Calculated properties

According to r2SCAN+rVV10, the reaction SiCl2(g) + H* → SiHCl2* (insertion in a surface bond) at a surface Ge atom on H-covered Ge(111) (1.25 nm² cell) has a formed Si-Ge bond length in the final state (FS) of 2.39 Å and a formed Si-H bond length in the final state (FS) of 1.48 Å.
According to HSE06 on r2SCAN geometries, a Ga atom (with a share of the trapped electrons; neighbours O at 1.90, 1.92 and 1.93 Å; nearest metal Ga at 2.42 Å; 1.56 Å from the defect) at an O vacancy with one H 2.1 Å away (charge -1; as H on metal; the missing O was bonded to 3 Ga; the metals nearest to the vacant site are Ga at 1.4 Å, Ga at 1.6 Å, Ga at 2.2 Å, Ga at 3.2 Å and Ga at 3.6 Å) in amorphous Ga2O3 (remark: such values missed their lab check; a learned potential made the glass; metals trap two of the electrons) has a ⁷¹Ga quadrupolar coupling constant C_Q of 34.2 MHz and a quadrupolar asymmetry of 0.72.
According to PBEsol, a single In atom adsorbed on Al(111) (remark: the same calculation in r2SCAN+rVV10 missed its lab check on metal adatoms) has a ΔE_ads from the free atom (negative = exothermic) of -2.510 eV.
According to HSE06 ΔSCF on r2SCAN+rVV10 geometries, an N atom (in C4H12HfN2; bonded to 2 C and Hf, and to Hf of the surface) of the adsorbed product of the step O-H* + O-Hf(NMe2)3* → (O)2Hf(NMe2)2* + HNMe2 (earlier: Hf(NMe2)4 binds at O-H and loses NMe2 as HNMe2) on hydroxylated monoclinic HfO2 (001) facet with 7.6 μ-OH groups per nm² (coverage 0.95 × 10¹⁴ cm⁻²) (remark: not checked against measurements; the product may have lower forms) has a N 1s XPS chemical shift vs. N bonded to 2 C and one Hf in gaseous tetrakis(dimethylamido)hafnium of 0.14 eV.
According to r2SCAN+rVV10, one N2 molecule in a-InGaZnO4 (lowest-energy interstitial site of one cell, centre 2.47 Å from the nearest pristine host atom, shortest contact with the host N···Zn 2.47 Å, static configuration) (remark: a learned potential made the glass) has a q_Bader(molecule) of -0.11 e, an internuclear distance of the molecule's bond of 1.116 Å, a maximum atomic displacement of the glass of 0.24 Å and a deformation energy of the glass of 0.16 eV.
At the HISS level, the complex formed by a Mg-on-Al substitution and an Al vacancy in aluminium nitride (AlN) (net magnetization 2 μB (q = 0), 3 μB (q = -1)) (remark: the spin is unsure; may be a broken-symmetry spin state; such values missed their lab check) shows a free-to-bound emission linewidth at 0 K (hole capture in charge state -1) of 0.58 eV.
At the r2SCAN+rVV10 level, a C atom (bonded to 2 H, C and S) of intact adsorbed BuSH on hydroxylated monoclinic ZrO2 (-111) facet with 4.5 μ-OH groups per nm² (coverage 0.75 × 10¹⁴ cm⁻²) (remark: at best metastable, as a reacted form is lower; a bond of the surface opens) shows a bonded C–H distance of 1.09 Å, an interatomic distance between bonded C atoms of 1.52 Å, a bonded C–S distance of 1.83 Å and a z − z(top heavy atom of the adsorbate-free surface) of 2.1 Å.
At the r2SCAN on r2SCAN+rVV10 geometries level, a C atom (bonded to 3 H and C; one of 6 alike) of intact adsorbed Al(iBu)3 on hydroxylated α-Al2O3 (0001) facet with bridge-bonded OH at a surface concentration of 15.3/nm² (coverage 0.73 × 10¹⁴ cm⁻²) shows a Q_Bader of C (ground state) of 0.00 e, a C Bader charge (core-hole state, incl. hole charge) of -1.10 e, a Bader electrons gained by the adsorbate upon core-hole creation (overestimates the charge transfer) of 0.07 and a range of initial-state C 1s core-level shifts among like atoms (max − min) of 0.17 eV.
According to HSE06, the complex formed by a P-on-Si substitution and a S-on-O substitution in alpha-quartz silicon(IV) oxide (charge 0, spin 1/2, about C1 symmetry, nucleus: O with 2 Si at 1.61 Å, 4.81 Å from the atom with the most spin) (remark: this charge is never the stable one) has a ¹⁷O Fermi contact term of -8.80 MHz, a ¹⁷O dipolar hyperfine coupling T (A∥ = a_iso + 2T) of -1.63 MHz, a nuclear quadrupole coupling constant of ¹⁷O of -5.63 MHz, a η_EFG of 0.27, a ∫(ρ↑ − ρ↓) dV over the atom's Voronoi cell of 0.016 electrons and an atomic s spin population ρ_s (PAW sphere) of 0.001 electrons.
According to rev-vdW-DF2, an ordered monolayer of the thiol C11H24OS (R-SH → RS* + H*, R = 11-hydroxyundecyl, H* on a surface anion) on bare rutile SnO2(110) (3.11 molecules/nm², 2 per cell) (remark: not checked against measurements; sensitive to the slab's thickness) has an energy of reaction per attached molecule starting from the unfunctionalised substrate and the gas (negative if downhill) of -2.77 eV and a monolayer formation energy per unit area from the uncoated surface and the gas (negative if favourable) of -8.6 eV/nm².
According to r2SCAN, a free-standing 1.13 nm thick (110) film of cobalt disilicide (CoSi2) in Fm-3m (6 atomic layers thick, top surface covered by an ordered nitrogen overlayer at 5 atoms nm⁻², T = 300 K, current ∥ [001]) (remark: not checked against measurements; the adsorbed layer is unstable against desorbing as molecules) has a ballistic Landauer conductance per width of 5.60 G₀/nm, a ballistic conductance per unit cross-sectional area of 0.385 ×10¹⁵ S/m², a ratio of ballistic conductance per cross-sectional area to that of the bulk of 0.485, a conductivity ratio σ/σ_bulk assuming equal, constant relaxation times of 0.215 and a fraction of the adsorbate-free film's ballistic conductance along the same lattice direction of 1.02.
According to harmonic transition-state theory on r2SCAN+rVV10//rev-vdW-DF2, the reaction N2H4* → NH2NH* + H* on Mo(321) precovered with 9.0 CO per nm² (1.11 nm² cell) (remark: the same calculation in rev-vdW-DF2 missed its lab check on clean surfaces' barriers; the layer has a lower arrangement that the search missed; counts from the reactant's rearranged layer; the search may have missed a lower arrangement of the layer; any barrier to entering the layer is left out) has a log10(reaction probability per collision from the gas) at 300 °C, site blocking by the layer ignored of 0.0.
According to HSE06, the complex formed by a substitutional Ga atom and interstitial Ni in elemental silicon (Si) (charge 0, spin 1/2, about Cs symmetry, nucleus: Si with 1 Ni at 2.31 Å and 4 Si at 2.35 to 2.46 Å, 2.31 Å from the atom with the most spin) (remark: the isotropic part lacks core polarization) has an isotropic ²⁹Si hyperfine parameter A_iso of -12.4 MHz and an axial spin-dipolar term b of the ²⁹Si A-tensor (A∥ = a_iso + 2b) of -10.7 MHz.
At the r2SCAN molecular dynamics level, one impact of a neutral 25 eV H atom on reconstructed β-Si3N4(0001) surface, free of adsorbates (at normal incidence, lateral offsets 1.78 Å from N (0.8 Å down from the top) and 0.46 Å from Si (1.9 Å down from the top), surface at 0 K) (remark: one trajectory, not a mean) shows a largest depth attained by H along the inward normal from the uppermost host atom (negative above it) of 1.46 Å, a smallest projectile–N internuclear distance during the collision of 1.05 Å, a smallest projectile–Si internuclear distance during the collision of 0.79 Å, a max. recoil KE of any Si slab atom of 1.40 eV and a max. recoil KE of any N slab atom of 0.35 eV.
At the r2SCAN+rVV10 level, a Si atom (bonded to 3 Cl and Si; one of 2 alike) of intact adsorbed Si2Cl6 on pristine (101) facet of anatase TiO2 (coverage 0.86 × 10¹⁴ cm⁻²) (remark: at best metastable, as a reacted form is lower) shows a minimum Si–Cl bond length of 2.03 Å, a longest Si–Cl bond of 2.06 Å, an interatomic distance between bonded Si atoms of 2.37 Å and a z − z(top heavy atom of the adsorbate-free surface) of 3.1 Å.
According to PBEsol ΔSCF on r2SCAN+rVV10 geometries, a C atom (in C6H19N3OTa; bonded to 3 H and N; one of 6 alike) of the adsorbed product of the step O-Ta(NMe2)4* + H2O → O-Ta(NMe2)3(OH)* + HNMe2 (earlier: Ta(NMe2)5 binds at O-H and loses NMe2 as HNMe2) on hydroxyl-terminated hexagonal La2O3(0001) with a surface OH density of 10.0 nm⁻² (coverage 0.83 × 10¹⁴ cm⁻²) (remark: not checked against measurements; one of several forms of this termination; the surface is metastable, as it has a lower form; the product may have lower forms; a little less sure, as it converged slowly) has a C 1s binding energy shift with respect to C bonded to 3 H and N in gaseous pentakis(dimethylamido)tantalum of -1.48 eV.
At the RPBE//rev-vdW-DF2 level, HCOOH* → COOH* + H*, Ru(10-15), 2.4 Me-amd nm⁻² precoverage (1.69 nm² cell, Me-amd: N,N'-dimethylacetamidinate) (remark: no saddle, as the path falls straight to the products) shows a highest energy on the proposed pathway, referenced to products adsorbed on separate slabs of 1.04 eV.
At the BEEF-vdW on rev-vdW-DF2 geometries level, an ordered monolayer of the amine C12H27N (R-NH2 → RNH2*, R = dodecyl) on unpassivated θ-TaN(0001), Ta-terminated (3.84 molecules/nm², 2 per cell) (remark: not checked against measurements; the uncoated surface has a lower, rebuilt form) shows an energy of reaction per attached molecule starting from the unfunctionalised substrate and the gas (negative if downhill) of -1.53 eV.
At the transition-state theory on r2SCAN+rVV10 level, a single Mn atom adsorbed on Ir(100) (remark: this method missed its lab check on barriers) shows a per-path rate constant for hopping in the lowest-barrier direction at 25 °C of 0.52 s⁻¹, a per-path rate constant for hopping in the lowest-barrier direction at 100 °C of 200 s⁻¹, a per-path rate constant for hopping in the lowest-barrier direction at 250 °C of 170000 s⁻¹ and a per-path rate constant for hopping in the lowest-barrier direction at 400 °C of 7.4e+06 s⁻¹.
At the r2SCAN+rVV10 level, a bilayer of WSSe (S-W-Se from the bottom) on WSSe (Se-W-S from the bottom) with its upper layer shifted 5/12 of the cell's long diagonal from AbA AbA stacking (at +2% biaxial strain, sites lettered from the bottom, anions in capitals, AbA BcB is at 1/3) (remark: not checked against measurements) shows a total energy referenced to the AbA BcB-stacked structure of 9.36 meV per unit cell, a spacing of the atomic planes bounding the van der Waals gap of 3.127 Å and an out-of-plane potential difference (top minus bottom, in vacuum) of -44.7 mV.
At the rev-vdW-DF2 level, a vertically stacked bilayer of PtSSe over HfS2 (PtSSe ordered S-Pt-Se from below) in AbC AbC stacking (sites labeled bottom to top, uppercase for anions and lowercase for cations, strained to the same lattice parameter) (remark: not checked against measurements) shows an E_v vs. top-surface vacuum level of -5.541 eV and an energy of the conduction band bottom with the top-side vacuum level set to zero of -4.795 eV.
At the ωB97M-V/SMD//B3LYP-D4 with no outer waters and a literature proton hydration energy level, the aqueous acid–base equilibrium [TaO(C2HO4)(C2O4)(H2O)2] ⇌ H⁺ + [Ta(C2O4)2(OH)2(H2O)]⁻ (ligand, in any protonation state: oxalate) (remark: this method missed its lab check; the method's mean absolute error on like measurements is 4.1 log units) shows an acid dissociation constant (pKa) at 25 °C of -9.6 and a standard Gibbs free energy change for the reaction at 25 °C of -54.7 kJ mol⁻¹.
According to ωB97M-V/C-PCM//B3LYP-D4, the aqueous cleavage of the Si-N bond of Si(CH2SiH3)(OH)2-NHSiH3 (a cluster model of SiCN) by water (helped by NH3) (3 further explicit waters, etchant at 1 mol/L, associative path) (remark: this method missed its lab check) has a Gibbs free energy of the reactant complex relative to the separated reactants at 25 °C of 27.4 kJ mol⁻¹, a free energy of TS1 (Si–O formation with H transfer) relative to the isolated reactants at 25 °C of 71.7 kJ mol⁻¹, a relative free energy ΔG of the adduct IM1 at 25 °C (separated reactants taken as zero) of 64.8 kJ mol⁻¹, a TS2 free energy referenced to the free reactants (H-transfer step, T = 25 °C) of 78.1 kJ mol⁻¹, a relative Gibbs energy of the adduct INT2 (25 °C, separated reactants as zero) of 45.6 kJ mol⁻¹ and a Gibbs energy ΔG of the post-reactive complex relative to the reactants at infinite separation (25 °C) of -14.2 kJ mol⁻¹.
At the r2SCAN-D4//ωB97X-D3(BJ) level, the gas-phase conversion of SiHCl(CH3)2 to SiHCl2CH3 via protonolysis by HCl with release of CH4 shows an enthalpy of reaction at 298 K of -97.7 kJ mol⁻¹.
According to rev-vdW-DF2, the reaction Cu(Me-amd)* → Cu* + Me-amd* on Al-terminated θ-CuAl2(001) precovered with 21.9 Cu per nm² (1.46 nm² cell, Me-amd: N,N'-dimethylacetamidinate) (remark: this method missed its lab check on clean surfaces' barriers; the layer has a lower arrangement that the search missed; the barrier may be too high, as the path starts above the reactants' lowest state; the surface itself rearranges; counts from the reactant's rearranged layer; the top may be too high, as its layer is in a higher form than the reactant's; the layer is metastable) has a transition-state energy referenced to the vapour-phase reactant of -3.75 eV.
At the transition-state theory on PBEsol level, a single Co adatom at a B step (with a triangular microfacet) of Ti(0001) (remark: the same calculation in r2SCAN+rVV10 missed its lab check on barriers) shows a hop frequency per pathway for crossing the descending step at 25 °C of 2.5e-10 s⁻¹, a hop frequency per pathway for crossing the descending step at 100 °C of 6.6e-06 s⁻¹, a hop frequency per pathway for crossing the descending step at 250 °C of 0.72 s⁻¹ and a hop frequency per pathway for crossing the descending step at 400 °C of 450 s⁻¹.
According to DLPNO-CCSD(T)/CBS//B3LYP-D4 plus ωB97M-V/SMD solvation, the aqueous cleavage of the B-O bond of B(OH)2-OSi(OH)3 (a cluster model of borosilicate glass) by water (2 further explicit waters, in pure water, an alternative to the lowest path found, associative path) (remark: this method missed its lab check) has an effective activation Gibbs energy at 25 °C (maximum rise above the lowest preceding minimum, reactants included) of 85.6 kJ mol⁻¹.
According to ωB97M-V/SMD//B3LYP-D4, the H2SO4-assisted hydrolysis of the Si-O bond of Si(OH)3-OH in aqueous solution (microsolvated by 3 additional H2O, c(preassociated etchant) = 1 mol/L, associative path) (remark: this method missed its lab check) has an effective activation Gibbs energy at 25 °C (maximum rise above the lowest preceding minimum, reactants included) of 60.5 kJ mol⁻¹ and a log10 of the pseudo-first-order Eyring rate constant per bond in s⁻¹ at 25 °C and 1 mol/L preassociated etchant of 2.2.
According to RPBE//rev-vdW-DF2, TiI4 on Si-terminated C54 TiSi2(111) with 5.9 preadsorbed I atoms per nm² (lateral cell area: 1.36 nm²) (remark: the same calculation in rev-vdW-DF2 missed its lab check on clean surfaces; the layer has a lower arrangement that the search missed) has a surface binding energy of the adsorbate, E_b (negative if bound) of 0.58 eV.
According to r2SCAN on r2SCAN+rVV10 geometries, a Cl atom (bonded to W, and to Al of the surface; Cl-W 2.43 Å, Cl-surface Al 2.34 Å; one of 2 alike) of intact adsorbed WOCl4 on bare NiAl(110) (coverage 1.08 per nm²) (remark: partly dissociated, with a bond stretched by over 18%) has a Q_Bader of Cl (ground state) of -0.69 e, a Cl Bader charge (core-hole state, incl. hole charge) of -0.08 e, a Bader electrons gained by the adsorbate upon core-hole creation (overestimates the charge transfer) of 0.62 and a range of initial-state Cl 2p3/2 core-level shifts among like atoms (max − min) of 0.10 eV.
According to PBEsol on HSE06 geometries, the complex formed by an As-on-Si substitution and a Ti-on-Si substitution in 4H-carborundum in P6_3mc (4H polytype, charge 0, spin 1/2, on the hexagonal site of Si and the quasi-cubic site of Si, about Cs symmetry, nucleus: Si with 4 C at 1.85 to 1.91 Å, 2.96 Å from the atom with the most spin, mean of 2 alike) (remark: the isotropic part lacks core polarization) has an isotropic ²⁹Si hyperfine parameter A_iso of -14.5 MHz and an axial spin-dipolar term b of the ²⁹Si A-tensor (A∥ = a_iso + 2b) of -0.62 MHz.
At the harmonic transition-state theory on rev-vdW-DF2 level, the reaction Zr(cyclo[CCHCHCHCH])(Cp)* → Zr(Cp)* + cyclo[CCHCHCHCH]* on Al-terminated D023-ZrAl3(110) (remark: this method missed its lab check on barriers) shows a base-10 logarithm of the per-site reverse rate constant in s⁻¹ at 300 °C and unit coverages of 5.9.